| Formula | Space group | Functional | Energy above this phase of the most stable alternative polymorph from a structure search [meV/atom] |
|---|---|---|---|
| Fe7Al8 | P4/mmm, No. 123 | a search for other structures (r²SCAN, from learned potentials' guesses) | -31 |
| Ca3Ni4 | P-6m2, No. 187 | a search for other structures (r²SCAN, from learned potentials' guesses) | -46 |